DFT (r2SCAN) gives NdMnAsO (P4/nmm, #129) an electron density of states mass of 7.6 m_e, an effective density of conduction states at 300 K of 5.3e+20 per cm³, a distance to the next conduction band of its spin of 0.00 eV, a hole mass of 0.73 m_e, a hole density of states mass of 2.6 m_e and an effective density of valence states at 300 K of 1.1e+20 per cm³.
r²SCAN+rVV10 predicts that KPbSCl (R3m, #160) has an electron density of states mass of 0.61 m_e, an effective density of conduction states at 300 K of 1.2e+19 per cm³, a distance to the next conduction band of 1.78 eV, a hole mass of 2.0 m_e, a hole density of states mass of 6.7 m_e and an effective density of valence states at 300 K of 4.3e+20 per cm³.
DFT (r2SCAN) gives BaYF<sub>5</sub> (C2/c, #15) an electron density of states mass of 6.5 m_e, an effective density of conduction states at 300 K of 4.2e+20 per cm³, a distance to the next conduction band of 0.00 eV, a hole mass of 6.8 m_e, a hole density of states mass of 5.7 m_e and an effective density of valence states at 300 K of 3.4e+20 per cm³.
r²SCAN+U gives brackebuschite (Pb<sub>2</sub>MnV<sub>2</sub>O<sub>8</sub>(OH)) an electron density of states mass of 3.2 m_e, an effective density of conduction states at 300 K of 1.5e+20 per cm³, a distance to the next conduction band of its spin of 0.63 eV, a distance to the conduction bottom of the other spin of 1.27 eV, a hole mass of 4.4 m_e and a hole density of states mass of 4.8 m_e.
r²SCAN+rVV10 predicts that Sr<sub>2</sub>ScO<sub>3</sub>I (P4/nmm, #129) has an electron density of states mass of 0.70 m_e, an effective density of conduction states at 300 K of 1.5e+19 per cm³, a distance to the next conduction band of 0.11 eV, a hole mass of 1.1 m_e, a hole density of states mass of 5.2 m_e and an effective density of valence states at 300 K of 3e+20 per cm³.
r²SCAN+rVV10 predicts that ZnBeTe<sub>2</sub> (Cm, #8) has an electron density of states mass of 1.2 m_e, an effective density of conduction states at 300 K of 3.2e+19 per cm³, a distance to the next conduction band of 0.14 eV, a hole mass of 0.55 m_e, a hole density of states mass of 0.67 m_e and an effective density of valence states at 300 K of 1.4e+19 per cm³.
DFT (r2SCAN) predicts that Be2Am2SiO7 (P-421m) has an electron density of states mass of 23 m_e, an effective density of conduction states at 300 K of 2.8e+21 per cm³, a distance to the next conduction band of its spin of 0.04 eV, a hole mass of 47 m_e, a hole density of states mass of 16 m_e and an effective density of valence states at 300 K of 1.6e+21 per cm³.
r²SCAN+rVV10 predicts that C<sub>14</sub>H<sub>10</sub>S<sub>5</sub> (P-1, #2) has an electron density of states mass of 3.4 m_e, an effective density of conduction states at 300 K of 1.6e+20 per cm³, a distance to the next conduction band of 0.00 eV, a hole mass of 2.2 m_e, a hole density of states mass of 2.5 m_e and an effective density of valence states at 300 K of 9.7e+19 per cm³.
r²SCAN+U predicts that BaLaBiNiO6 (P1) has an electron density of states mass of 0.48 m_e, an effective density of conduction states at 300 K of 8.4e+18 per cm³, a distance to the next conduction band of its spin of 1.25 eV, a hole mass of 1.2 m_e, a hole density of states mass of 2.4 m_e and an effective density of valence states at 300 K of 9.1e+19 per cm³.
DFT (r2SCAN) gives Li<sub>10</sub>N<sub>3</sub>I (P-6m2, #187) an electron density of states mass of 0.42 m_e, an effective density of conduction states at 300 K of 6.8e+18 per cm³, a distance to the next conduction band of 2.16 eV, a hole mass of 1.9 m_e, a hole density of states mass of 2.8 m_e and an effective density of valence states at 300 K of 1.2e+20 per cm³.
DFT (r2SCAN) predicts that TaFeAs (F-43m) has an electron density of states mass of 0.74 m_e, an effective density of conduction states at 300 K of 1.6e+19 per cm³, a distance to the next conduction band of 0.37 eV, a hole mass of 0.94 m_e, a hole density of states mass of 3.8 m_e and an effective density of valence states at 300 K of 1.9e+20 per cm³.
r²SCAN+rVV10 gives C<sub>8</sub>H<sub>8</sub>Br<sub>2</sub>O<sub>6</sub> (P2<sub>1</sub>/c, #14) an electron density of states mass of 3.0 m_e, an effective density of conduction states at 300 K of 1.3e+20 per cm³, a distance to the next conduction band of 0.17 eV, a hole mass of 6.9 m_e, a hole density of states mass of 6.3 m_e and an effective density of valence states at 300 K of 4e+20 per cm³.
DFT (r2SCAN) predicts that Mg2CrTaN4 (P2/m) has an electron density of states mass of 1.3 m_e, an effective density of conduction states at 300 K of 3.9e+19 per cm³, a distance to the next conduction band of its spin of 0.49 eV, a hole mass of 1.4 m_e, a hole density of states mass of 1.6 m_e and an effective density of valence states at 300 K of 5.1e+19 per cm³.
DFT (r2SCAN) predicts that LiAlCl<sub>4</sub> (lithium aluminum chloride) (P2<sub>1</sub>/c, #14) has an electron density of states mass of 0.50 m_e, an effective density of conduction states at 300 K of 8.8e+18 per cm³, a distance to the next conduction band of 0.66 eV, a hole mass of 12 m_e, a hole density of states mass of 15 m_e and an effective density of valence states at 300 K of 1.4e+21 per cm³.
DFT (r2SCAN) gives cubic antiperovskite Ca<sub>3</sub>GeO (Pm-3m, #221) an electron density of states mass of 0.27 m_e, an effective density of conduction states at 300 K of 3.6e+18 per cm³, a distance to the next conduction band of 0.00 eV, a hole mass of 0.11 m_e, a hole density of states mass of 0.32 m_e and an effective density of valence states at 300 K of 4.5e+18 per cm³.
r²SCAN+rVV10 gives C<sub>6</sub>H<sub>12</sub>ClCuNO<sub>5</sub> (Cc, #9) an electron density of states mass of 16 m_e, an effective density of conduction states at 300 K of 1.7e+21 per cm³, a distance to the next conduction band of its spin of 0.00 eV, a distance to the conduction bottom of the other spin of 3.05 eV, a hole mass of 22 m_e and a hole density of states mass of 9.2 m_e.
DFT (r2SCAN) predicts that Ca<sub>3</sub>ZnO<sub>4</sub> (Pmn2<sub>1</sub>, #31) has an electron density of states mass of 0.43 m_e, an effective density of conduction states at 300 K of 7e+18 per cm³, a distance to the next conduction band of 1.80 eV, a hole mass of 2.2 m_e, a hole density of states mass of 11 m_e and an effective density of valence states at 300 K of 8.7e+20 per cm³.
DFT (r2SCAN) gives LiO2 (Pbca) an electron density of states mass of 14 m_e, an effective density of conduction states at 300 K of 1.4e+21 per cm³, a distance to the next conduction band of its spin of 0.00 eV, a hole mass of 2.7 m_e, a hole density of states mass of 4.8 m_e and an effective density of valence states at 300 K of 2.7e+20 per cm³.
r²SCAN+U predicts that RbCoAsO4 (R-3) has an electron density of states mass of 0.44 m_e, an effective density of conduction states at 300 K of 7.4e+18 per cm³, a distance to the next conduction band of its spin of 0.34 eV, a hole mass of 12 m_e, a hole density of states mass of 11 m_e and an effective density of valence states at 300 K of 8.7e+20 per cm³.
DFT (r2SCAN) predicts that calcium metagermanate wollastonite (P-1, #2) has an electron density of states mass of 0.46 m_e, an effective density of conduction states at 300 K of 7.9e+18 per cm³, a distance to the next conduction band of 1.48 eV, a hole mass of 12 m_e, a hole density of states mass of 9.4 m_e and an effective density of valence states at 300 K of 7.2e+20 per cm³.
DFT (r2SCAN) predicts that chalcopyrite BeGeN<sub>2</sub> has an electron density of states mass of 0.65 m_e, an effective density of conduction states at 300 K of 1.3e+19 per cm³, a distance to the next conduction band of 0.00 eV, a hole mass of 0.85 m_e, a hole density of states mass of 2.3 m_e and an effective density of valence states at 300 K of 8.5e+19 per cm³.
DFT (r2SCAN) predicts that Ba<sub>2</sub>SrWO<sub>6</sub> (Fm-3m, #225) has an electron density of states mass of 2.0 m_e, an effective density of conduction states at 300 K of 7.1e+19 per cm³, a distance to the next conduction band of 0.98 eV, a hole mass of 2.8 m_e, a hole density of states mass of 8.6 m_e and an effective density of valence states at 300 K of 6.3e+20 per cm³.
r²SCAN+rVV10 predicts that C17H12BrFN2O2 (P-1) has an electron density of states mass of 3.7 m_e, an effective density of conduction states at 300 K of 1.8e+20 per cm³, a distance to the next conduction band of 0.03 eV, a hole mass of 3.2 m_e, a hole density of states mass of 3.8 m_e and an effective density of valence states at 300 K of 1.9e+20 per cm³.
r²SCAN+U+rVV10 gives AgFe<sub>2</sub>Cl<sub>6</sub> (C2, #5) an electron density of states mass of 10 m_e, an effective density of conduction states at 300 K of 8e+20 per cm³, a distance to the next conduction band of its spin of 0.01 eV, a distance to the conduction bottom of the other spin of 1.78 eV, a hole mass of 5.3 m_e and a hole density of states mass of 4.0 m_e.
DFT (r2SCAN) predicts that KTlH<sub>2</sub>Cl<sub>4</sub> (I422, #97) has an electron density of states mass of 1.1 m_e, an effective density of conduction states at 300 K of 2.8e+19 per cm³, a distance to the next conduction band of 0.75 eV, a hole mass of 0.81 m_e, a hole density of states mass of 0.79 m_e and an effective density of valence states at 300 K of 1.8e+19 per cm³.
DFT (r2SCAN) predicts that LiSr<sub>2</sub>AgO<sub>4</sub> (P4/mmm, #123) has an electron density of states mass of 1.4 m_e, an effective density of conduction states at 300 K of 4.2e+19 per cm³, a distance to the next conduction band of 4.22 eV, a hole mass of 1.4 m_e, a hole density of states mass of 2.1 m_e and an effective density of valence states at 300 K of 7.8e+19 per cm³.
r²SCAN+U gives (NH<sub>4</sub>)<sub>2</sub>NaVF<sub>6</sub> (C2/m, #12) an electron density of states mass of 11 m_e, an effective density of conduction states at 300 K of 9.1e+20 per cm³, a distance to the next conduction band of its spin of 1.81 eV, a distance to the conduction bottom of the other spin of 1.25 eV, a hole mass of 31 m_e and a hole density of states mass of 14 m_e.
r²SCAN+U gives hexagonal potassium hexafluoromanganate an electron density of states mass of 14 m_e, an effective density of conduction states at 300 K of 1.2e+21 per cm³, a distance to the next conduction band of its spin of 0.00 eV, a distance to the conduction bottom of the other spin of 0.66 eV, a hole mass of 19 m_e and a hole density of states mass of 22 m_e.
DFT (r2SCAN) predicts that Tl3AgBe2F8 (P-3m1, no. 164) has an electron density of states mass of 1.4 m_e, an effective density of conduction states at 300 K of 4.1e+19 per cm³, a distance to the next conduction band of 1.11 eV, a hole density of states mass of 49 m_e, an effective density of valence states at 300 K of 8.5e+21 per cm³ and a distance to the next valence band of 0.00 eV.
r²SCAN+U+rVV10 gives Rb<sub>3</sub>Cd<sub>2</sub>CrCl<sub>9</sub> (C2/m, #12) an electron density of states mass of 0.82 m_e, an effective density of conduction states at 300 K of 1.8e+19 per cm³, a distance to the next conduction band of its spin of 1.91 eV, a distance to the conduction bottom of the other spin of 0.49 eV, a hole mass of 1.4 m_e and a hole density of states mass of 1.0 m_e.
r²SCAN+rVV10 predicts that CsPbCuS<sub>2</sub> (P2/c, #13) has an electron density of states mass of 0.47 m_e, an effective density of conduction states at 300 K of 8e+18 per cm³, a distance to the next conduction band of 0.67 eV, a hole mass of 1.3 m_e, a hole density of states mass of 2.2 m_e and an effective density of valence states at 300 K of 8.3e+19 per cm³.
DFT (r2SCAN) gives Na<sub>2</sub>ReH<sub>9</sub> (Pnma, #62) an electron density of states mass of 2.5 m_e, an effective density of conduction states at 300 K of 1e+20 per cm³, a distance to the next conduction band of 0.01 eV, a hole mass of 6.2 m_e, a hole density of states mass of 8.1 m_e and an effective density of valence states at 300 K of 5.8e+20 per cm³.